DFT results

r2SCAN meta-GGA run on VCuSb (I4/mmm, #139) finished: average imaginary part of the interband relative permittivity (800–2500 nm) = 23